At the LDA level, an ultrathin sheet of ZrSnS$_{2}$Se$_{2}$ in Pmn2$_{1}$, orthorhombic (3-layer) (remark: doubtful) shows an E$_{vac}$ − E$_{VBM}$ of 6.41 eV.